## ordered Y3SbTe1.5S0.5 (space group C2/m)
r2SCAN+rVV10 results
remark: metallic, and in good metals electrons carry most of the heat
K/μ: 1.71
longitudinal wave velocity: 4.52 km s⁻¹
transverse sound velocity: 2.59 km s⁻¹
average acoustic velocity: 2.88 km s⁻¹
Debye temperature θ_D: 282 K
glass limit of κ_lat: 0.59 W/(m K)